| crystal | case | method | remark | principal component of A(¹⁷⁷Hf) with the smallest absolute value [MHz] | principal component of A(¹⁷⁷Hf) with the second-largest magnitude [MHz] | principal component of A(¹⁷⁷Hf) with the largest absolute value [MHz] |
|---|---|---|---|---|---|---|
| monoclinic hafnium(IV) oxide | H in an interstitial position, charge 0, spin 1/2, about C1 symmetry, nucleus: Hf with 7 O at 2.04 to 2.25 Å, 4.29 Å from the atom with the most spin | hybrid DFT (HSE06) | this charge is never the stable one; the isotropic part lacks core polarization | 14.2 | 14.3 | 17.6 |